First-principles data

According to DFT (PBEsol), PdAgSn6 [R-3] has an elastic tensor component C33 of 62.74 GPa, an elastic tensor component C44 of 16.02 GPa, an isotropic Poisson ratio (VRH) of 0.408, a longitudinal wave velocity of the polycrystalline aggregate of 3.210 km/s, a polycrystalline shear wave velocity of 1.264 km/s and a Debye temperature (elastic) of 147.2 K. At the r2SCAN meta-GGA level, Ru4W [I4/m] shows an elastic tensor component C33 of 472.4 GPa, an elastic tensor component C44 of 218.8 GPa, an isotropic Poisson ratio (VRH) of 0.282, a longitudinal wave velocity of the polycrystalline aggregate of 6.291 km/s, a polycrystalline shear wave velocity of 3.466 km/s and a Debye temperature (elastic) of 476.9 K. According to HSE06 hybrid DFT, ordered Si0.5Sn0.5 [P63mc] has an elastic tensor component C33 of 139.0 GPa, an elastic tensor component C44 of 37.23 GPa, an isotropic Poisson ratio (VRH) of 0.229, a Vickers hardness (empirical model) of 6.498 GPa, a longitudinal wave velocity of the polycrystalline aggregate of 5.214 km/s and a polycrystalline shear wave velocity of 3.093 km/s. At the HSE06 hybrid DFT level, CZr6 [P-31m] shows an elastic tensor component C33 of 201.9 GPa, an elastic tensor component C44 of 60.91 GPa, an isotropic Poisson ratio (VRH) of 0.248, a longitudinal wave velocity of the polycrystalline aggregate of 5.558 km/s, a polycrystalline shear wave velocity of 3.215 km/s and a Debye temperature (elastic) of 383.9 K. According to DFT (PBEsol), Se2SnTa [P63/mmc] has an elastic tensor component C33 of 175.9 GPa, an elastic tensor component C44 of 7.36 GPa and an isotropic Poisson ratio (VRH) of 0.332. According to DFT (PBEsol), elemental lithium [I4/mmm] has an elastic tensor component C33 of 18.03 GPa, an elastic tensor component C44 of 10.20 GPa, an isotropic Poisson ratio (VRH) of 0.347, a longitudinal wave velocity of the polycrystalline aggregate of 5.899 km/s, a polycrystalline shear wave velocity of 2.857 km/s and a Debye temperature (elastic) of 351.0 K. In the lab, Li (Im-3m) shows a longitudinal speed of sound of 6030 m/s, or 6.03 km/s and a transverse speed of sound of 2820 m/s (at 12 MHz). In the lab, Li (bcc, Im-3m) shows a Poisson's ratio of 0.36. In the lab, Li (phase not stated) shows a Debye temperature of 352 K (value at absolute zero). At the r2SCAN meta-GGA level, Hf5MoNi4 [P4/mmm] shows an elastic tensor component C33 of 220.9 GPa, an elastic tensor component C44 of 47.95 GPa, an isotropic Poisson ratio (VRH) of 0.362, a longitudinal wave velocity of the polycrystalline aggregate of 4.236 km/s, a polycrystalline shear wave velocity of 1.971 km/s and a Debye temperature (elastic) of 260.7 K. According to DFT (PBEsol), ordered CdS0.25Te0.75 [P3m1] has an elastic tensor component C33 of 74.85 GPa, an elastic tensor component C44 of 11.64 GPa, an isotropic Poisson ratio (VRH) of 0.357, a longitudinal wave velocity of the polycrystalline aggregate of 3.332 km/s, a polycrystalline shear wave velocity of 1.573 km/s and a Debye temperature (elastic) of 166.3 K. According to r2SCAN meta-GGA, Cd2RuZr6 [P-62m] has an elastic tensor component C33 of 132.8 GPa, an elastic tensor component C44 of 35.05 GPa, an isotropic Poisson ratio (VRH) of 0.349, a longitudinal wave velocity of the polycrystalline aggregate of 4.382 km/s, a polycrystalline shear wave velocity of 2.109 km/s and a Debye temperature (elastic) of 253.2 K. According to rVV10, Pd2Se3 [R-3m] has an elastic tensor component C33 of 84.84 GPa, an elastic tensor component C44 of 32.53 GPa and an isotropic Poisson ratio (VRH) of 0.346. At the DFT (PBEsol) level, PdAuAl2 [P-3m1] (remark: doubtful: two programs disagree under PBEsol) shows an elastic tensor component C33 of 220.5 GPa. At the DFT (PBEsol) level, Lu3O4I [P4/mmm] (on the lattice of Lu3O4At) shows an elastic tensor component C33 of 84.02 GPa, an elastic tensor component C44 of 1.65 GPa and an isotropic Poisson ratio (VRH) of 0.346. At the HSE06 hybrid DFT level, Al4InPSb4 [I-4] (at 1 GPa) shows an elastic tensor component C33 of 94.89 GPa, an elastic tensor component C44 of 42.91 GPa, an isotropic Poisson ratio (VRH) of 0.276, a longitudinal wave velocity of the polycrystalline aggregate of 4.946 km/s, a polycrystalline shear wave velocity of 2.752 km/s and a Debye temperature (elastic) of 301.5 K. According to DFT (PBEsol), NpSi3 [P4/mmm] has an elastic tensor component C33 of 260.5 GPa, an elastic tensor component C44 of 121.8 GPa, a largest on-site spin moment of 2.246 Bohr magnetons, an isotropic Poisson ratio (VRH) of 0.184, a longitudinal wave velocity of the polycrystalline aggregate of 5.505 km/s and a polycrystalline shear wave velocity of 3.427 km/s. According to rev-vdW-DF2, AlSCl [R3m] has an elastic tensor component C33 of 32.55 GPa, an elastic tensor component C44 of 6.85 GPa and an isotropic Poisson ratio (VRH) of 0.260. At the vdW-DF-cx level, CdLi2SiTe4 [I-42m] shows an elastic tensor component C33 of 34.17 GPa, an elastic tensor component C44 of 8.98 GPa, an isotropic Poisson ratio (VRH) of 0.353, a longitudinal wave velocity of the polycrystalline aggregate of 3.037 km/s, a polycrystalline shear wave velocity of 1.447 km/s and a Debye temperature (elastic) of 154.6 K. According to DFT (PBEsol), La2MnIr3P4 [P-4m2] has an elastic tensor component C33 of 282.3 GPa, an elastic tensor component C44 of 93.03 GPa, an isotropic Poisson ratio (VRH) of 0.293, a longitudinal wave velocity of the polycrystalline aggregate of 5.321 km/s, a polycrystalline shear wave velocity of 2.879 km/s and a Debye temperature (elastic) of 376.8 K. At the DFT (PBEsol) level, Ir6InAl [P4/mmm] shows an elastic tensor component C33 of 368.1 GPa, an elastic tensor component C44 of 148.0 GPa, an isotropic Poisson ratio (VRH) of 0.342, a longitudinal wave velocity of the polycrystalline aggregate of 4.819 km/s, a polycrystalline shear wave velocity of 2.362 km/s and a Debye temperature (elastic) of 323.2 K. At the DFT (PBEsol) level, AlCNi2Ru [P4/mmm] shows an elastic tensor component C33 of 540.5 GPa, an elastic tensor component C44 of 85.47 GPa, an isotropic Poisson ratio (VRH) of 0.313, a longitudinal wave velocity of the polycrystalline aggregate of 7.022 km/s, a polycrystalline shear wave velocity of 3.661 km/s and a Debye temperature (elastic) of 546.7 K. At the r2SCAN meta-GGA level, InGaBi2 [P-4m2] shows an elastic tensor component C33 of 57.13 GPa, an elastic tensor component C44 of 24.31 GPa, an isotropic Poisson ratio (VRH) of 0.293, a longitudinal wave velocity of the polycrystalline aggregate of 3.009 km/s, a polycrystalline shear wave velocity of 1.629 km/s and a Debye temperature (elastic) of 165.1 K. At the r2SCAN meta-GGA level, Rb2CuAuC4 [P4/mmm] shows an elastic tensor component C33 of 347.1 GPa, an elastic tensor component C44 of 1.38 GPa and an isotropic Poisson ratio (VRH) of 0.297. At the DFT (PBEsol) level, Au2InSc3 [P4/mmm] shows an elastic tensor component C33 of 111.4 GPa, an elastic tensor component C44 of 55.49 GPa, an isotropic Poisson ratio (VRH) of 0.333, a longitudinal wave velocity of the polycrystalline aggregate of 4.043 km/s, a polycrystalline shear wave velocity of 2.022 km/s and a Debye temperature (elastic) of 249.4 K. According to r2SCAN meta-GGA, YTlSe2 [R-3m] has an elastic tensor component C33 of 73.76 GPa, an elastic tensor component C44 of 27.01 GPa, an isotropic Poisson ratio (VRH) of 0.255, a longitudinal wave velocity of the polycrystalline aggregate of 3.468 km/s, a polycrystalline shear wave velocity of 1.989 km/s and a Debye temperature (elastic) of 213.8 K. At the DFT (PBEsol) level, In2GaBP4 [I-42m] shows an elastic tensor component C33 of 142.6 GPa, an elastic tensor component C44 of 60.70 GPa, an isotropic Poisson ratio (VRH) of 0.267, a Vickers hardness (empirical model) of 7.228 GPa, a longitudinal wave velocity of the polycrystalline aggregate of 5.774 km/s and a polycrystalline shear wave velocity of 3.255 km/s. According to HSE06 hybrid DFT, AsBeRb [P63/mmc] has an elastic tensor component C33 of 73.29 GPa, an elastic tensor component C44 of 18.57 GPa, an isotropic Poisson ratio (VRH) of 0.198, a longitudinal wave velocity of the polycrystalline aggregate of 4.625 km/s, a polycrystalline shear wave velocity of 2.837 km/s and a Debye temperature (elastic) of 321.5 K. According to r2SCAN meta-GGA, BiFeO6Y2 [R3] (remark: not the ground state) has an elastic tensor component C33 of 139.6 GPa, an elastic tensor component C44 of 52.90 GPa, a largest on-site spin moment of 4.003 Bohr magnetons, an isotropic Poisson ratio (VRH) of 0.340, a longitudinal wave velocity of the polycrystalline aggregate of 5.641 km/s and a polycrystalline shear wave velocity of 2.776 km/s. At the DFT (PBEsol) level, BaCaO6Ti2 [P4mm] (on the lattice of CaPbTi2O6) shows an elastic tensor component C33 of 58.93 GPa, an elastic tensor component C44 of 53.45 GPa, an isotropic Poisson ratio (VRH) of 0.282, a longitudinal wave velocity of the polycrystalline aggregate of 5.662 km/s, a polycrystalline shear wave velocity of 3.119 km/s and a Debye temperature (elastic) of 451.1 K. According to DFT (PBEsol), P4SSc5 [I4/mmm] has an elastic tensor component C33 of 247.0 GPa, an elastic tensor component C44 of 53.97 GPa, an isotropic Poisson ratio (VRH) of 0.227, a longitudinal wave velocity of the polycrystalline aggregate of 7.505 km/s, a polycrystalline shear wave velocity of 4.462 km/s and a Debye temperature (elastic) of 562.4 K. According to DFT (PBEsol), AgMo4 [I4/m] has an elastic tensor component C33 of 348.3 GPa, an elastic tensor component C44 of 84.11 GPa, an isotropic Poisson ratio (VRH) of 0.365, a longitudinal wave velocity of the polycrystalline aggregate of 5.602 km/s, a polycrystalline shear wave velocity of 2.582 km/s and a Debye temperature (elastic) of 346.3 K. At the r2SCAN meta-GGA level, GeHgO6Te [P312] shows an elastic tensor component C33 of 141.7 GPa, an elastic tensor component C44 of 18.24 GPa, an isotropic Poisson ratio (VRH) of 0.362, a longitudinal wave velocity of the polycrystalline aggregate of 5.038 km/s, a polycrystalline shear wave velocity of 2.341 km/s and a Debye temperature (elastic) of 338.8 K. At the r2SCAN meta-GGA level, C3Ga5N [P63mc] (on the lattice of Al5C3N) shows an elastic tensor component C33 of 436.3 GPa, an elastic tensor component C44 of 102.9 GPa, an isotropic Poisson ratio (VRH) of 0.275, a longitudinal wave velocity of the polycrystalline aggregate of 7.629 km/s, a polycrystalline shear wave velocity of 4.250 km/s and a Debye temperature (elastic) of 628.6 K. At the DFT-LDA level, ScSiTe3 [P-31m] shows an elastic tensor component C33 of 33.00 GPa, an elastic tensor component C44 of 11.61 GPa and an isotropic Poisson ratio (VRH) of 0.237.